compound, symmetry, theory, result
orthorhombic CaPd₅Au₆, Cmmm, DFT-r2SCAN, calcium 3d density of states at the Fermi energy per eV per calcium atom 0.13; palladium 4d density of states at the Fermi energy per eV per palladium atom 0.37; gold 5d density of states at the Fermi energy per eV per gold atom 0.10
cubic BaAu, Fm-3m, DFT-r2SCAN, barium 5d density of states at the Fermi energy per eV per barium atom 0.73; gold 5d density of states at the Fermi energy per eV per gold atom 0.020
tetragonal Ir₂PdZn₉, P4/mmm, DFT-r2SCAN, iridium 5d density of states at the Fermi energy per eV per iridium atom 0.56; palladium 4d density of states at the Fermi energy per eV per palladium atom 0.21; zinc 3d density of states at the Fermi energy per eV per zinc atom 0.011
monoclinic Sc₃Bi₂Te, C2/m, r2SCAN+rVV10, scandium 3d density of states at the Fermi energy per eV per scandium atom 0.67; bismuth 6s density of states at the Fermi energy per eV per bismuth atom 0.003; bismuth 6p density of states at the Fermi energy per eV per bismuth atom 0.071; tellurium 5s density of states at the Fermi energy per eV per tellurium atom 0.003; tellurium 5p density of states at the Fermi energy per eV per tellurium atom 0.050